DFT results

hexagonal Ge6Mn3Nb3Y (P6mm, hexagonal) was studied in vdW-DF-C09, where its electronic density of states near the Fermi level (within about 0.4 eV) equals 0.499 states/eV per atom, its spin polarisation near the Fermi level equals 11.38 % and its largest atomic spin magnetic moment equals 2.102 μB. Within rev-vdW-DF2, half-Heusler ScPdSb (F-43m) is found to have a computed smallest valence-to-conduction band gap at the same k-point of 1.140 eV.